Computed values

Si(110)/SiO2 interface (model C) with an atom of sulfur migrating along Si³⁺–O–Si⁴⁺ (bridge 13, bridging angle 136°) by PET-MAD (a learned potential) -> migration energy barrier 1.19 eV